First-principles data

At the DFT (r2SCAN) level, Co6Nb4Ta3 (R-3m) shows a Co–Co nearest-neighbor distance of 2.42 Å, a minimum tantalum–cobalt bond distance d_min of 2.54 Å, a Ta–Ta nearest-neighbor distance of 2.66 Å, a minimum niobium–cobalt bond distance d_min of 2.72 Å and a minimum tantalum–niobium bond distance d_min of 2.74 Å.
According to DFT (r2SCAN), MgNiRhSn (F-43m) has a minimum magnesium–nickel bond distance d_min of 2.69 Å, a minimum magnesium–rhodium bond distance d_min of 2.69 Å and a minimum nickel–tin bond distance d_min of 2.69 Å.
At the DFT (r2SCAN) level, CoTi3Zn2 (P4/mmm) shows a minimum titanium–cobalt bond distance d_min of 2.59 Å and a minimum titanium–zinc bond distance d_min of 2.71 Å.
At the r2SCAN+rVV10 level, C15H13IN2OS (P-1) shows a minimum hydrogen–nitrogen bond distance d_min of 1.02 Å, a minimum carbon–hydrogen bond distance d_min of 1.08 Å, a minimum carbon–oxygen bond distance d_min of 1.23 Å, a minimum carbon–nitrogen bond distance d_min of 1.34 Å, a C–C nearest-neighbor distance of 1.38 Å and a minimum carbon–sulfur bond distance d_min of 1.67 Å.